DFT results

1. H2(H3C)Si–OSiF3 species: CCSD(T) (PySCF, jul-cc-pV(D+d)Z) silicon–oxygen bond dissociation energy (BDE) 5.607 eV, E_rxn with atomic fluorine -0.574 eV
2. H3Si–OSiF3 species: OrbMol (a learned potential, on PBE0 structures) silicon–oxygen bond dissociation energy (BDE) 5.853 eV, E_rxn with atomic fluorine -0.381 eV, energy of reaction with the CF radical -0.907 eV
3. F2(H3C)Si–OSiF3 species: CCSD(T) at the basis limit silicon–oxygen bond dissociation energy (BDE) 6.646 eV, energy of reaction with the CF radical -1.008 eV
4. HF2Si-OSiF3: OrbMol (a learned potential, on PBE0 structures) silicon–oxygen bond dissociation energy (BDE) 6.415 eV, energy of reaction with the CF radical -0.905 eV
5. H2(H3C)Si–OSi(OH)3 species: ωB97M-V (PySCF, basis: jun-cc-pV(Q+d)Z) silicon–oxygen bond dissociation energy (BDE) 5.856 eV, E_rxn with atomic fluorine -0.808 eV
6. (HO)3Si–OSiH3 species: MP2 (Psi4) silicon–oxygen bond dissociation energy (BDE) 6.487 eV, energy of reaction with the CF radical -1.899 eV
7. H3Si–OSi(OH)3 species: CCSD(T) at the basis limit silicon–oxygen bond dissociation energy (BDE) 5.769 eV, E_rxn with atomic fluorine -0.762 eV, energy of reaction with the CF radical -1.107 eV